DFT (r2SCAN) predicts that Ca3In2O6 (Pbam, No. 55) has a cell volume per atom of 13 Å³/atom. hybrid DFT (HSE06) predicts that HgZn2Te3 (Cc, No. 9) has a magnetic moment of 0.0 μB/atom. r2SCAN0 gives Lu2MgS4 (Fd-3m, No. 227) a static k value of 11. DFT (r2SCAN) gives AuIn3O6 (P-1, No. 2) a largest principal value of the r2SCAN BTE lattice thermal conductivity tensor at room temperature of 9.08 W/(m K). DFT (r2SCAN) gives barium aluminum borate difluoride (BaAl(BO3)F2) (P-62c, No. 190) a calculated Kane parameter Ep for the transition across the lowest direct bandgap of 0.00 eV. r2SCAN with the coupling to phonons predicts that Sc3Be2Si4 (C2/m, No. 12) has a r2SCAN electronic specific heat coefficient γ, including any spin-orbit correction of 7.45 mJ/(mol K²). phonons alone in PBEsol, at 300 K, with spin-orbit coupling gives Ba3Pt7B2 (R-3m, No. 166) a phonon-limited electrical resistivity at room temperature including spin-orbit coupling of 31.54 micro-ohm cm and an electron mean free path at room temperature including spin-orbit coupling of 11.1 nm. DFT (r2SCAN) gives LaPdP (P63/mmc, No. 194) a heat of formation of -1.4 eV atom⁻¹.